r²SCAN predicts that Ba2Mg4AgGe3 in No. 115 has an absorption of a small sphere in water (400 to 700 nm) of 13 μm²/μm³ and an absorption of a small sphere in water (700 to 1350 nm) of 6.3 μm²/μm³.
r²SCAN+rVV10 gives ZrTa2Se6 in C2/m an absorption of a small sphere in water (400 to 700 nm) of 21 μm²/μm³ and an absorption of a small sphere in water (700 to 1350 nm) of 6.9 μm²/μm³.
r²SCAN predicts that TiPdCuSn in No. 216 has an absorption of a small sphere in water (400 to 700 nm) of 10 μm²/μm³ and an absorption of a small sphere in water (700 to 1350 nm) of 6.1 μm²/μm³.
r²SCAN predicts that Y3GaN2 in No. 194 has an absorption of a small sphere in water (400 to 700 nm) of 27 μm²/μm³ and an absorption of a small sphere in water (700 to 1350 nm) of 7.9 μm²/μm³.